Within r2SCAN, CePt2B in P6222 is found to have a mean Bader effective charge QB of Ce of 1.67 e, a mean Bader effective charge QB of Pt of -0.95 e and a mean Bader effective charge QB of B of 0.23 e.

Within HSE06+SOC, electron transport in Cu2MoTe4 in I-42m is found to have a maximum S²σ/τ at room temperature for abs(S) ≥ 100 μV/K of 10 ×10¹⁰ W/(m K² s).

Holes in Cu3Ta7O19 in P63/m was studied in r2SCAN+SOC (remark: The undoped crystal's own electrons and holes change the coefficient by 10 μV/K or more up to 10¹⁸ per cm³ at 900 K, and the second set's often at heavier doping and lower temperature too. Those values hang on the gap, and on giving electrons and holes the same relaxation time. r2SCAN usually makes a gap too narrow. In the DFT code and without spin-orbit coupling, HSE06 gives these bands a gap of 2.45 eV), where its peak relaxation-time-normalized power factor at room temperature equals 8.5 ×10¹⁰ W/(m K² s), its peak relaxation-time-normalized power factor at 600 K equals 13 ×10¹⁰ W/(m K² s) and its peak relaxation-time-normalized power factor at 900 K equals 15 ×10¹⁰ W/(m K² s).

CdInAsS in R3m was studied in r2SCAN+rVV10, where its root-mean-square displacement of cadmium along the c axis at 298 K equals 0.132 angstrom, its rms thermal displacement of Cd atoms normal to the c axis at 298 K equals 0.134 angstrom, its root-mean-square displacement of indium along the c axis at 298 K equals 0.126 angstrom, its rms thermal displacement of In atoms normal to the c axis at 298 K equals 0.120 angstrom, its root-mean-square displacement of arsenic along the c axis at 298 K equals 0.119 angstrom and its rms thermal displacement of As atoms normal to the c axis at 298 K equals 0.115 angstrom.